C15H10ClFO (P-1) was studied in HSE06, where its calculated band gap equals 3.0 eV.
Cl4KTl2 (C2/m) was studied in r2SCAN with spin–orbit coupling, where its r2SCAN gap with the coupling equals 1.76 eV.
AuBaMg2 (Cmcm) was studied in r²SCAN, where its reflectance (450 nm) equals 68 %, its reflectance (550 nm) equals 54 %, its reflectance (633 nm) equals 54 % and its reflectance (650 nm) equals 55 %.
BiAlRhO6 (P-31c) was studied in r²SCAN, where its resistivity times mean free path along worst axis equals 60.7 ×10⁻¹⁶ Ω m² and its spin polarisation of current equals -79 %.
Within r²SCAN, MgSnY (P-62m) is found to have a resistivity times mean free path along worst axis of 49.0 ×10⁻¹⁶ Ω m² and a spin polarisation of current of 10 %.
Within r²SCAN, TaZr3 (Pmmn) is found to have a wavelength (dip in reflectance) of 540 nm and a reflectance (dip in reflectance) of 51 %.
FeGe4Mn3Y2 (P-4m2) was studied in r²SCAN, where its volume equals 18 Å³ per atom.
Au2NiO4Pd (C2/m) was studied in r2SCAN+U, where its mean Bader charge (Ni) equals 1.35 e, its mean Bader charge (Pd) equals 1.42 e, its mean Bader charge (Au) equals 0.50 e and its mean Bader charge (O) equals -0.94 e.
RbHoSiSe4 (P21/m) was studied in r2SCAN+rVV10, where its field gradient Vzz (Rb) equals 2.47 ×10²¹ V/m², its field gradient's asymmetry (Rb) equals 0.00, its quadrupole coupling size (Rb) equals 7.97 MHz, its highest NQR line (Rb) equals 3.98 MHz, its field gradient Vzz (Si) equals -0.79 ×10²¹ V/m² and its field gradient's asymmetry (Si) equals 0.73.
K4SrBr6 (R-3c) was studied in r2SCAN+rVV10, where its electron mass (in the ab plane) equals 0.39 m_e and its electron mass (along c) equals 0.37 m_e.
Within r2SCAN+rVV10, C10H6CdN12 (I41/amd) is found to have a density of 2.00 g/cm³.
Cs4KLiFe2F12 (R-3m) was studied in r2SCAN+U, where its mean spins with what they induce (Fe) equals 5 μB.
Within r²SCAN, Au6RhSc2 (C2/m) is found to have a states at Fermi level with spin-orbit coupling of 0.31 per eV per atom.
Within r2SCAN+rVV10, Br6K2NaRh (P21/c) is found to have a mean Bader charge (K) of 0.85 e, a mean Bader charge (Na) of 0.87 e, a mean Bader charge (Rh) of 0.77 e and a mean Bader charge (Br) of -0.56 e.
LuNiSi2 (Cmcm) was studied in r²SCAN, where its permittivity at 633 nm (ε1) equals 6.3 and its permittivity at 633 nm (ε2) equals 15.
AlIr4Si3Sr2 (P-4m2) was studied in r²SCAN, where its states at the Fermi level per eV per atom of its element (Sr 4d) equals 0.33, its states at the Fermi level per eV per atom of its element (Ir 5d) equals 0.32, its states at the Fermi level per eV per atom of its element (Al 3p) equals 0.33 and its states at the Fermi level per eV per atom of its element (Si 3p) equals 0.28.
Pt6SnSb (P4/mmm) was studied in r²SCAN, where its shear modulus equals 44.4 GPa, its Young's modulus equals 125 GPa, its Poisson ratio equals 0.40, its density equals 17.8 g/cm³, its hydrostatic bulk modulus equals 213 GPa and its universal anisotropy index equals 0.01.
Within r²SCAN, Mo2TaV (P4/mmm) is found to have a resistivity times mean free path along worst axis of 6.79 ×10⁻¹⁶ Ω m².
Within r²SCAN, BaCoCu2Se4 (Ama2) is found to have a states at the Fermi level per eV per atom of its element (Ba 5d) of 0.079, a states at the Fermi level per eV per atom of its element (Cu 3d) of 0.52, a states at the Fermi level per eV per atom of its element (Co 3d) of 0.94 and a states at the Fermi level per eV per atom of its element (Se 4p) of 0.65.
Ba2Cu2IrO6 (C2/m) was studied in r2SCAN+U, where its mean Bader basin volume (Ba) equals 22.8 Å³, its mean Bader basin volume (Cu) equals 12.2 Å³, its mean Bader basin volume (Ir) equals 10.9 Å³ and its mean Bader basin volume (O) equals 12.6 Å³.
Within r²SCAN, Ag6Ca12In (Im-3) is found to have a bulk modulus of 29 GPa.
Ca3Pt2Sn7 (Cmmm) was studied in r²SCAN, where its unscreened plasma energy of free electrons equals 4.49 eV, its least unscreened plasma energy over polarisations equals 2.82 eV, its lowest plasmon equals 12.62 eV, its plasmonic quality −ε1/ε2 at 633 nm equals 0.34, its sunlight absorbed by an opaque piece equals 38 % and its daylight through a 10 nm film equals 27 %.
Within r2SCAN+rVV10, AgBa8N2 (C2/m) is found to have a bulk modulus of 7 GPa.
Ba4Mg (I4/mmm) was studied in r²SCAN, where its nearest neighbours (Ba–Mg) equals 3.75 Å and its nearest neighbours (Ba–Ba) equals 4.19 Å.